Q: What does r²SCAN+rVV10 give for tetragonal Ti-Ni-Ag compound Ti$_{4}$NiAg (P4/mmm, #123) (+2% biaxial strain in the (110) plane, other dimensions held)?
A: The calculated band-gap energy is 0.0 eV.

Q: What does r²SCAN give for rhombohedral Bi (R$\bar{3}$m, #166) (-2% biaxial strain in the (10-10) plane)?
A: The density of electronic states g(E) within roughly 0.2 eV on either side of the Fermi level is 0.071 states/eV per atom, the strain energy E$_{s}$ is 4.496 meV/atom and the mean in-plane stress σ$_{∥}$ (positive = tensile) is -1.011 GPa.

Q: What does r²SCAN give for cubic AgBC$_{4}$N$_{4}$ (P$\bar{4}$3m, #215)?
A: The calculated direct band gap is 4.636 eV.

Q: What does MS-PBEl give for tetragonal V-Mo-Ru compound V$_{6}$MoRu (P4/mmm, #123)?
A: The calculated band-gap energy is 0.0 eV.

Task: estimate the PBEsol result for cubic Ti$_{4}$B$_{3}$C (Pm$\bar{3}$m, #221).
Answer: Hill-averaged Poisson ratio 0.263, polycrystalline longitudinal sound velocity 8.887 km s⁻¹, polycrystalline shear wave velocity 5.043 km s⁻¹ and θ$_{D}$ from the mean sound velocity 752.7 K

Q: What does PET-OMat-S (machine-learned potential) give for Ti4Zr4CN (C2/m)?
A: The bulk modulus B$_{0}$ is 112 GPa.

Task: estimate the HSE06+D3(BJ) result for orthorhombic SbPOCl$_{8}$ (Pnma, #62) (at 0.5 GPa).
Answer: calculated band-gap energy 3.4 eV

Task: estimate the PBEsol result for tetragonal europium iridium antimonide (EuIr$_{2}$Sb$_{2}$) (I4/mmm, #139) (on the lattice of EuNi2Sb2).
Answer: net spin moment 1.4 μB/atom

Q: What does PET-OMAD-S (machine-learned potential) give for tetragonal CuAsN$_{2}$ (I$\bar{4}$2d, #122)?
A: The single-crystal elastic constant C44 is 80.83 GPa, the Hill-averaged Poisson ratio is 0.326, the polycrystalline longitudinal sound velocity is 6.306 km s⁻¹, the polycrystalline shear wave velocity is 3.203 km s⁻¹ and the θ$_{D}$ from the mean sound velocity is 478.0 K.

Q: What does r²SCAN+D3(BJ) give for orthorhombic TiBr$_{2}$Cl (Amm2, #38) (+0.5% biaxial strain in the (100) plane)?
A: The volume per atom is 27 Å³/atom.

Task: estimate the HSE06+D3(BJ) result for trigonal Y$_{2}$CAt$_{2}$ (P$\bar{3}$m1, #164).
Answer: calculated band-gap energy 0.8 eV

Task: estimate the HSE06 result for triclinic cesium sodium lithium bromide (Cs$_{2}$NaLi$_{2}$Br$_{5}$) (P1, #1) (P1 order).
Answer: calculated band-gap energy 5.6 eV

Task: estimate the r²SCAN result for post-perovskite Fe$_{2}$O$_{3}$ (-1.6% biaxial strain in the (001) plane).
Answer: net spin moment 2.0 μB/atom
Experiment gives unstrained Fe2O3 (γ (spinel structure), Fd-3m) a saturation moment per atom of 0.472 μB (1.3 to 4.2 K, ballistic magnetisation).

Task: estimate the MACE-MPA-0 (machine-learned potential) result for rhombohedral Sc-Rh-Li-Ga compound Sc$_{4}$RhLi$_{2}$Ga (R$\bar{3}$m, #166).
Answer: bulk modulus B$_{0}$ 62 GPa

Q: What does r²SCAN give for orthorhombic barium zirconium titanium oxide (Ba$_{3}$ZrTi$_{2}$O$_{9}$) (Amm2, #38) (at 12 GPa)?
A: The volume per atom is 13 Å³/atom.

Task: estimate the PBEsol result for monoclinic RbKMoCl$_{4}$Br$_{2}$ (C2, #5) (-2.4% uniaxial strain along [001]).
Answer: density of electronic states g(E) within roughly 0.2 eV on either side of the Fermi level 0.592 states/eV per atom, near-E$_{F}$ spin polarization 100 %, highest spin magnetic moment among all atomic sites 1.423 Bohr magnetons, strain energy E$_{s}$ 0.942 meV/atom and uniaxial stress (tension positive) -0.445 GPa

Task: estimate the PBEsol result for cubic barium thallium niobium oxide (Ba$_{2}$TlNbO$_{6}$) (Fm$\bar{3}$m, #225).
Answer: calculated band-gap energy 2.4 eV

Q: What does MACE-MPA-0 (machine-learned potential) give for rhombohedral Pd-In-Sn compound Pd$_{3}$In$_{2}$Sn$_{3}$ (R$\bar{3}$m, #166)?
A: The volume per atom is 21 Å³/atom.

Q: What does r²SCAN give for triclinic MgCd$_{3}$ZnS$_{3}$Se$_{2}$ (P1, #1) (P1 order with 45% unlike pairs)?
A: The volume per atom is 25 Å³/atom.

Q: What does r²SCAN+rVV10 give for FeS6F2 (P-1) (spins alternating (001) planes)?
A: The highest spin magnetic moment among all atomic sites is 3.623 Bohr magnetons and the ΔE relative to the FM-initialized calculation is -0.99 meV per Fe atom.

Q: What does HSE06 give for trigonal zinc cadmium oxide (ZnCd$_{5}$O$_{6}$) (P31m, #157) (remark: doubtful: it includes the strain energy of another functional's geometry)?
A: The ΔH$_{f}$ is -1.1 eV/atom.

Q: What does optB88-vdW give for orthorhombic Mg-Sn compound Mg$_{4}$Sn$_{3}$ (Immm, #71) (at 2 GPa)?
A: The density of electronic states g(E) within roughly 0.2 eV on either side of the Fermi level is 0.390 states/eV per atom.

Q: What does PBEsol give for tetragonal Ni-In-Sn compound Ni$_{3}$In$_{4}$Sn (P4mm, #99)?
A: The ΔH$_{f}$ is -0.1 eV/atom.

Task: estimate the r²SCAN result for theta-Al2O3 (C2/m) (+2.25% shear strain between [100] and [010]) (remark: doubtful: the differences between the cells may be largely numerical noise or rounding).
Answer: electron band mass 0.39 mₑ